Calculations on Mn3Ni9Ga3Al in Pm-3m, No. 221 with r²SCAN yield a magnetic moment per atom of 0.95 μB per atom.

With r²SCAN, we obtain for Bi2ZrO5 in Pnma, No. 62 a magnetic moment per atom of 0.00 μB per atom.

With r2SCAN+rVV10, we obtain for tetraphosphorus nonaoxide (P4O9) in R-3c, No. 167 a magnetic moment per atom of 0.00 μB per atom.

Calculations on Ba3Bi2RuO9 in P-1, No. 2 with r2SCAN+rVV10 yield a magnetic moment per atom of 0.00 μB per atom.